First-principles data

non-crystalline InGaZnO4, In atom (bonded to 5 O at 2.06 to 2.34 Å), pristine structure from quench run 1 / LAK on r2SCAN geometries (remark: such values missed their lab check, which had only other elements; a learned potential made the glass) / C_Q(¹¹⁵In): 246 MHz